- PtPd12In3 in P4/mmm: optB88-vdW density of states within about 0.4 eV of the Fermi energy 0.939 states/eV per atom
- ordered MgSe₀.₅Te₀.₅(112̄0) slab in R3m, No. 160, slab thickness = 15.3 Å: r2SCAN electron affinity (EA) 3.18 eV